Simulation summary

* clean Ru(0001) surface, (cyclopentadienyl)trimethoxohafnium adsorbed on a full inhibitor layer of acetylacetone (enol) (bound by Hacac → C5H7O2* + ½ H2; 2.5 per nm²), less one molecule per cell,, at a gas pressure of 10 Pa, in a 1.57 nm² simulation cell: transition-state theory on r2SCAN+rVV10 (remark: not checked against measurements; with estimated vibrations) log10 of the equilibrium fractional coverage by the intact molecule, ignoring reactions (250 °C) -6.5
* bare C54-TiSi2(001), inhibitor layer of ethanol (bound by EtOH → C2H5O* + H*), 1.57 nm² cell: rev-vdW-DF2//r2SCAN+rVV10 (remark: r2SCAN+rVV10 missed its lab check on layers' densities and losses; the slab has a lower form) saturation coverage (until sites run out or further molecules gain over 1.2 eV less than the first) 5.1 molecules per nm²
* the gas-phase dissociation InCl(NMe2)2 → InCl(NMe2) + NMe2: B2GP-PLYP-D3(BJ)//ωB97X-D3(BJ) (remark: not checked against measurements) bond dissociation energy at 0 K 2.20 eV
* crystalline germanium (Fd-3m) doped to 1.4×10²¹ cm⁻³ with substitutional antimony (3.12 atomic percent), neutral dopants in a periodic supercell, undoped r2SCAN lattice parameters, without SOC, CBM taken at L: TASK on r2SCAN geometries (remark: not checked against measurements) shift on doping of the lowest level into which the conduction band edge splits -0.169 eV, spectral weight of the lowest level into which the conduction band edge splits 25 %, shift on doping of the second-lowest level into which the conduction band edge splits -0.090 eV, spectral weight of the second-lowest level into which the conduction band edge splits 74 %
* Mo(110), with half a layer of O in threefold hollows (2×1), N atom (bonded to 3 C; one of 2 alike) of intact adsorbed 1,3-dimethylimidazol-2-ylidene, coverage 0.89 per nm²: RPBE ΔSCF on r2SCAN+rVV10 geometries (remark: not checked against measurements) core-level N 1s binding-energy shift (relative to N bonded to 3 C in gaseous IMe, after adding the adsorbate-free surface's work function) -0.18 eV
* amorphous Si3N4 with 4.3 NH2 and 4.3 NH per nm², reaction [C2H3O2]* + RuCpEt(CO)2 → [C2H3O2]Ru(C5H5)Et(CO)* + CO (RuCpEt(CO)2 = dicarbonyl(cyclopentadienyl)(ethyl)ruthenium) at a full inhibitor layer of acetic acid (bound by AcOH + NH2* → C2H3O2* + NH3; 4.3 per nm²), 1.16 nm² cell: r2SCAN+rVV10 (remark: not checked against measurements; its edge-sharing tetrahedra may be unusually reactive; one patch of a glass that a learned potential made; the separated products may be too high; the slab has a lower form) reaction energy (from the separated reactants to the separated products) 1.31 eV
* low-density amorphous structure of InGaZnO4 at 5.53 grams per cubic centimetre, O atom (bonded to 2 In and 1 Zn; 3.76 Å from the defect) at interstitial H (charge +1; as a hydroxyl; nearest metals In at 2.5 Å, Zn at 2.6 Å, In at 2.6 Å, Zn at 2.7 Å and Ga at 2.9 Å): LAK on r2SCAN geometries (remark: such values missed their lab check; a learned potential made the glass; includes a lasting rearrangement of the glass) quadrupole coupling C_Q of ¹⁷O 4.59 MHz
* amorphous In-Ga-Zn oxide (In:Ga:Zn = 1:1:2), O atom (bonded to 2 In, 1 Ga and 1 Zn at 1.91 to 2.32 Å), defect-free, quenched sample 1: DFT-r2SCAN (remark: such values missed their lab check; a learned potential made the glass) quadrupole coupling C_Q of ¹⁷O -1.92 MHz, field-gradient asymmetry η 0.66
* (100) facet of δ-Ni2Si (b < a < c setting), Ni-terminated, with adsorbed CH3, 1.05 nm² of surface per periodic cell: r2SCAN+rVV10//rev-vdW-DF2 (remark: not checked against measurements) mean adsorption energy per adsorbate (negative if bound) (9.6 per nm²) -1.71 eV
* the gas-phase dissociative ionization e⁻ + Si(NEt2) → Si⁺ + NEt2 + 2 e⁻: CCSD(T)//ωB97X-D3(BJ) (remark: not checked against measurements) thermochemical threshold energy at 0 K 12.02 eV
* dissociative electron attachment to gas-phase CF3CH2OCF2CHF2 forming CHF2⁻ and CF3CH2OCF2, parent molecule: 1,1,2,2-tetrafluoroethyl 2,2,2-trifluoroethyl ether: PBE0-D3(BJ)//ωB97X-D3(BJ) (remark: not checked against measurements) thermochemical threshold energy at 0 K 3.31 eV
* amorphous indium gallium oxide (In:Ga = 1:1 in atomic ratio) with interstitial oxygen, site-averaged, E_F at the CBM, relative to ½O2: HSE06 (relaxed in HSE06) (remark: a learned potential made the glass; not checked against measurements, and a related check on crystals missed) formation energy (charge 0) 1.10 eV, formation energy (charge -1) 0.48 eV, formation energy (charge -2) -0.82 eV